Task: estimate the r²SCAN result for CaPdAu (Imma).
Answer: electron-phonon coupling strength λ 0.166 and conduction-electron mean free path at 300 K 18.94 nm

Task: estimate the r²SCAN result for Ta2GeSi3 (C2).
Answer: electron-phonon coupling strength λ 0.347 and conduction-electron mean free path at 300 K 9.175 nm

Q: What does r²SCAN give for TaIrRhNi (Pmmm)?
A: The electron-phonon coupling strength λ is 0.309 and the conduction-electron mean free path at 300 K is 6.949 nm.

Q: What does r²SCAN give for TiNi (Pnma) (using the TiIr cell parameters) (remark: doubtful)?
A: The electron-phonon coupling strength λ is 0.294 and the conduction-electron mean free path at 300 K is 3.153 nm.

Task: estimate the PBEsol result for Cu (+2% [110] uniaxial strain, lateral dimensions fixed).
Answer: electron-phonon coupling strength λ 0.126 and conduction-electron mean free path at 300 K 38.99 nm
In the lab, unstrained Cu (Fm-3m) shows an electron–phonon coupling constant of 0.08 (femtosecond pump-probe reflectivity).

Q: What does r²SCAN give for C54 TiSi2 (Fddd) (+2% equibiaxial strain in (010), other strain components zero)?
A: The electron-phonon coupling strength λ is 0.323 and the conduction-electron mean free path at 300 K is 10.54 nm.

Q: What does r²SCAN give for beta-Ti3Au?
A: The electron-phonon coupling strength λ is 0.434 and the conduction-electron mean free path at 300 K is 3.381 nm.

Q: What does r²SCAN give for MgSc2Al (Fm-3m) (using the MgY2Al cell parameters)?
A: The electron-phonon coupling strength λ is 0.233 and the conduction-electron mean free path at 300 K is 6.601 nm.

Q: What does r²SCAN give for ZrTiSi (Ima2)?
A: The electron-phonon coupling strength λ is 0.241 and the conduction-electron mean free path at 300 K is 8.252 nm.

Q: What does r²SCAN give for TiNiSi2 (Pmn21)?
A: The electron-phonon coupling strength λ is 0.276 and the conduction-electron mean free path at 300 K is 6.398 nm.

Q: What does PBEsol give for Zr2CS MAX phase (+3% biaxial strain parallel to (10-10))?
A: The electron-phonon coupling strength λ is 0.155 and the conduction-electron mean free path at 300 K is 19.28 nm.

Task: estimate the r²SCAN result for CaZrZnGa (F-43m) (remark: doubtful: two programs disagree under PBEsol).
Answer: electron-phonon coupling strength λ 0.924

Q: What does PBEsol give for BaZn (Pm-3m)?
A: The electron-phonon coupling strength λ is 0.531 and the conduction-electron mean free path at 300 K is 5.637 nm.

Q: What does r²SCAN give for LaAuSi (Pmmm)?
A: The electron-phonon coupling strength λ is 0.396 and the conduction-electron mean free path at 300 K is 7.808 nm.

Task: estimate the r²SCAN result for Ti6PtIn (Pm-3).
Answer: electron-phonon coupling strength λ 0.440 and conduction-electron mean free path at 300 K 2.800 nm

Q: What does r²SCAN give for In2GaTe2Se (P-3m1) (-1.5% biaxial strain in the (11-20) plane)?
A: The electron-phonon coupling strength λ is 0.964 and the conduction-electron mean free path at 300 K is 3.945 nm.

Task: estimate the PBEsol result for GaP2 (Pa-3).
Answer: electron-phonon coupling strength λ 0.463 and conduction-electron mean free path at 300 K 7.012 nm

Task: estimate the r²SCAN result for TaPt3 (Pm-3m) (using the TaRu3 cell parameters).
Answer: electron-phonon coupling strength λ 0.868 and conduction-electron mean free path at 300 K 2.091 nm

Task: estimate the r²SCAN result for Ca3MgN (Pm-3m).
Answer: electron-phonon coupling strength λ 0.213 and conduction-electron mean free path at 300 K 9.799 nm

Task: estimate the PBEsol result for WIr3 (Pm-3m).
Answer: electron-phonon coupling strength λ 0.501 and conduction-electron mean free path at 300 K 5.339 nm

Task: estimate the r²SCAN result for LiMgIrSn (F-43m).
Answer: electron-phonon coupling strength λ 0.404 and conduction-electron mean free path at 300 K 10.18 nm

Task: estimate the r²SCAN result for CuAl5 (C2/m).
Answer: electron-phonon coupling strength λ 0.443 and conduction-electron mean free path at 300 K 13.89 nm

Q: What does PBEsol give for CoPtAl5 (Cm) (using the CoNiAl5 cell parameters)?
A: The electron-phonon coupling strength λ is 0.280 and the conduction-electron mean free path at 300 K is 11.38 nm.

Q: What does PBEsol give for PtCoO2 (R-3m) (+2.25% shear strain between [0001] and [11-20])?
A: The electron-phonon coupling strength λ is 0.075 and the conduction-electron mean free path at 300 K is 54.23 nm.

Task: estimate the r²SCAN result for YZrLi2 (Fm-3m) (remark: doubtful: two programs disagree under PBEsol).
Answer: electron-phonon coupling strength λ 0.509

Task: estimate the r²SCAN result for La2PtNiZn4 (Amm2).
Answer: electron-phonon coupling strength λ 0.447 and conduction-electron mean free path at 300 K 5.121 nm

Q: What does PBEsol give for Ta3MoSnP3 (Amm2) (remark: doubtful)?
A: The electron-phonon coupling strength λ is 0.409 and the conduction-electron mean free path at 300 K is 3.447 nm.

Task: estimate the r²SCAN result for Ni2Si (Pmmn) (using the Ni2Ge cell parameters).
Answer: electron-phonon coupling strength λ 0.242 and conduction-electron mean free path at 300 K 9.496 nm

Task: estimate the PBEsol result for TiAl (P21/m) (remark: doubtful: it relaxed to a cell whose proportions differ from the given one's by over 8%).
Answer: electron-phonon coupling strength λ 0.368 and conduction-electron mean free path at 300 K 4.231 nm

Q: What does r²SCAN give for W6ZnSi (Pm-3)?
A: The electron-phonon coupling strength λ is 0.453 and the conduction-electron mean free path at 300 K is 6.096 nm.

Task: estimate the PBEsol result for TiSiTa2C4 (P2/m) (on the lattice of TiAlTa2C4).
Answer: electron-phonon coupling strength λ 0.599 and conduction-electron mean free path at 300 K 4.765 nm

Q: What does r²SCAN give for LaNi4Ga (Cmmm)?
A: The electron-phonon coupling strength λ is 0.164 and the conduction-electron mean free path at 300 K is 11.07 nm.